Q: What does DFT (r2SCAN) give for Ba2Zn4GaSn3 (P-4m2)?
A: The electrons per atom (filled shells, Ba 5p) is 6.0, the band centre from the Fermi level (filled shells, Ba 5p) is -13.68 eV, the electrons per atom (filled shells, Zn 3d) is 10, the band centre from the Fermi level (filled shells, Zn 3d) is -7.49 eV, the electrons per atom (filled shells, Ga 4s) is 1.6 and the band centre from the Fermi level (filled shells, Ga 4s) is -5.57 eV.

Q: What does DFT (r2SCAN) give for CaCeReH6 (F-43m)?
A: The bulk modulus is 73 GPa.